With r2SCAN+rVV10, we obtain for the (001) surface of ZrNF [Pmmn] an IE (semilocal DFT) of 5.95 eV and a semilocal electron affinity χ = E_vac − E_C of 3.49 eV.
Calculations on the (100) surface of AuOF [C2/c] with r2SCAN+rVV10 yield an IE (semilocal DFT) of 8.67 eV and a semilocal electron affinity χ = E_vac − E_C of 7.37 eV.
Calculations on the (001) surface of Sb2Te5O16F8 [P-1] with r2SCAN+rVV10 yield an IE (semilocal DFT) of 10.43 eV and a semilocal electron affinity χ = E_vac − E_C of 8.07 eV.
With DFT (r2SCAN), we obtain for the (010) surface of NbO2Br [Ama2] an IE (semilocal DFT) of 7.44 eV and a semilocal electron affinity χ = E_vac − E_C of 5.43 eV.